Simulation summary

compound & case & method & remark & ionization potential (IP) [eV] \\
\hline
GeSe (germanium selenide) & ultrathin sheet & DFT (PBE) & doubtful & 5.59 \\
SnGeSSe & ultrathin sheet, biaxial strain ε$_∥$ = +2% & HSEsol & doubtful & 5.17 \\
Sb2Se2Te & sheet, +3% biaxial strain in its plane & DFT (PBE) & - & 5.68 \\
CrCl$_3$ (chromium(III) chloride) & ultrathin sheet & DFT (PBE) & - & 6.54 \\
SnPtS$_4$ & ultrathin sheet & DFT (LDA) & - & 6.23 \\
TiMo2S4Se2 & sheet, on the lattice of TiSn2S4Se2 & WC & doubtful & 5.85 \\
WS$_2$ (tungsten disulfide) & ultrathin sheet & DFT (r2SCAN) & - & 5.89 \\
Zr$_2$S$_3$Se & ultrathin sheet & HSE06@PBE & - & 6.62 \\